First-principles data

When S trapped at a vacancy of Al in AuAl2 (Fm-3m) (S adjacent to 4 Au and 6 Al) is calculated with DFT (r2SCAN), the shortest S-Au distance is 2.66 Å, the shortest S-Al distance is 3.09 Å and the distance of S from the nearest ideal Al site (a vacated one) is 0.00 Å.